When Zr4AgC2Bi (P-6m2) is calculated with SOGGA, the density of electronic states g(E) within roughly 0.2 eV on either side of the Fermi level is 0.621 states/eV per atom.

When hexagonal CuNb₂ (P6₃/mmc, no. 194) (at 10 GPa) is calculated with LDA, the density of electronic states g(E) within roughly 0.2 eV on either side of the Fermi level is 0.835 states/eV per atom.

When hexagonal MnTiAs (P-62m, no. 189) (parallel magnetic moments) is calculated with LDA (remark: doubtful: the average over energy may be far from the value at the Fermi level itself, and can even change the other way), the density of electronic states g(E) within roughly 0.2 eV on either side of the Fermi level is 0.726 states/eV per atom.

We ran HSE06 on tetragonal W₂B (I4/mcm, no. 140) (at 3 GPa) and found that its density of electronic states g(E) within roughly 0.2 eV on either side of the Fermi level is 0.423 states/eV per atom.

We ran r²SCAN on tetragonal Ti₂YB₂ (I4/mmm, no. 139) (keeping the LaTi₂B₂ lattice) and found that its density of electronic states g(E) within roughly 0.2 eV on either side of the Fermi level is 0.789 states/eV per atom.

We ran PBEsol on tetragonal Fe₅ZrTi₄ (P4/mmm, no. 123) (at 6 GPa) and found that its density of electronic states g(E) within roughly 0.2 eV on either side of the Fermi level is 0.408 states/eV per atom, its Voigt–Reuss–Hill shear modulus is 93.83 GPa, its E_VRH is 247.1 GPa, its C11 is 411.8 GPa, its C12 is 121.0 GPa and its C13 is 137.3 GPa.

When tetragonal Ag₂CoSc₃ (P4/mmm, no. 123) is calculated with r²SCAN, the density of electronic states g(E) within roughly 0.2 eV on either side of the Fermi level is 0.600 states/eV per atom, the spin polarization near the Fermi level is 14.10 % and the maximum atom-resolved spin moment is 1.295 μB.

When tetragonal ZnMn (P4/mmm, no. 123) (keeping the MnAl lattice) is calculated with r²SCAN, the density of electronic states g(E) within roughly 0.2 eV on either side of the Fermi level is 0.656 states/eV per atom, the average Fermi velocity is 4.212 10⁵ m/s, the spin polarization near the Fermi level is -49.85 %, the Voigt–Reuss–Hill shear modulus is 59.09 GPa, the E_VRH is 125.8 GPa and the C11 is 133.4 GPa.